DFT results

formula; space group; case; method; remark; result
Fe9O14; P-1; -; r2SCAN+U; -; calculated least direct gap 0.45 eV
AlMo5O9; P-3; -; r2SCAN+U; -; "shear modulus 77 GPa; Young's modulus 205 GPa"
(101)-oriented Co1 Cu1 Ni4 surface; Pmmm; -; DFT (r2SCAN); -; surface energy 2.06 J/m²
L12 PdAu3; -; -; the RPA on the bulk modulus (on r2SCAN's orbitals); -; bulk modulus by the RPA 170 GPa
Ba1 F6 Sr1 Ti1; P4/nmm; -; r2SCAN+U; -; net magnetic moment 0.00 μB per atom
(11-21)-oriented Cd1 Fr2 Mg1 Nd2 Po6 surface; P3m1; -; r2SCAN+rVV10; -; surface energy 0.44 J/m²
(10-1)-oriented As2 Nb1 Ti1 surface; P21/m; -; DFT (r2SCAN); -; work function 4.33 eV
Fe3 Sb1 Sn6; C2/m; -; DFT (r2SCAN); the magnetic order is undecided; net magnetic moment 0.00 μB per atom
CaMo4Au2; P4mm; -; DFT (r2SCAN); -; formation energy -0.01 eV per atom
Ra4Bi2O9; P-1; (001) surface; DFT (r2SCAN); may be polar; surface energy 0.85 J/m²
CuAu2O4; Fddd; -; hybrid DFT (HSE06); -; calculated band gap 2.48 eV
Ca1 Mo3 N5; Pma2; non-spin-polarized; DFT (r2SCAN); -; calculated band gap 0.00 eV
Bi2 Mn1 O6; P312; -; DFT (r2SCAN); -; bulk modulus 142 GPa
As2 Ba1 Ge1; I-42d; -; DFT (r2SCAN); -; calculated band gap 0.36 eV
La2 Pd1 S5; Pmc21; -; r2SCAN+rVV10; -; calculated least direct gap 1.30 eV
Mo1 N5 W2; Cmcm; -; DFT (r2SCAN); -; "largest atomic moment 0.24 μB; magnetisation 0.00 T; size of the spin polarisation at Fermi level 0.00 %; lead of parallel spins over the best other order -5 meV per magnetic atom"